First-principles data

Formula, Space group, Case, Method, Energy in PBEsol above the mixture of its competing phases [meV per atom]
KNb3O8, Cmcm, compare: mixture, PBEsol against the same mixture, 5
KAu₃Se₂, "P3̄m1, no. 164", compare: mixture, PBEsol against the same mixture, 31
LiPtAl₂, "Fm3̄m, no. 225", compare: mixture, PBEsol against the same mixture, -29
LiSnF₃, "R3m, no. 160", compare: mixture, PBEsol against the same mixture, 9
MoPt₂, "Immm, no. 71", compare: mixture, PBEsol against the same mixture, -74
CrB₃P₅, "P3m1, no. 156", compare: mixture, PBEsol against the same mixture, 39
Ni3Sb, Pmmn, compare: mixture, PBEsol against the same mixture, -27
KNi₂Se₂, "I4/mmm, no. 139", compare: mixture, PBEsol against the same mixture, 25
FeAl₃ (iron trialuminide), "P4₂/mnm, no. 136", compare: mixture, PBEsol against the same mixture, -13
Cs₂CuVS₄, "Fddd, no. 70", compare: mixture, PBEsol against the same mixture, -26
Ca₂SiB₇, "Pmc2₁, no. 26", compare: mixture, PBEsol against the same mixture, 8
CaFeF₅, "C2/c, no. 15", compare: mixture, PBEsol against the same mixture, 20
BaCuBi, "P6₃/mmc, no. 194", compare: mixture, PBEsol against the same mixture, 61
Li4CoO4, Cmcm, compare: mixture, PBEsol against the same mixture, 115
Cs₄MnS₄, "P1̄, no. 2", compare: mixture, PBEsol against the same mixture, 59
YPt₂Al, "P6₃/mmc, no. 194", compare: mixture, PBEsol against the same mixture, 17
PaNi₂B₂C, "I4/mmm, no. 139", compare: mixture, PBEsol against the same mixture, -10
Sc₂Hf₅O₁₃, "P1, no. 1", compare: mixture, PBEsol against the same mixture, 28
Ta₂CN₂, "P3̄m1, no. 164", compare: mixture, PBEsol against the same mixture, 389
Lu7Cr5O18, P21/c, compare: mixture, PBEsol against the same mixture, 39
Y₂InAs, "Cmcm, no. 63", compare: mixture, PBEsol against the same mixture, 27
Ni2Mo3O8, P63mc, compare: mixture, PBEsol against the same mixture, -25
CaCu5-type ThIr₅, -, compare: mixture, PBEsol against the same mixture, 48
ScAlN2, R-3m, compare: mixture, PBEsol against the same mixture, 136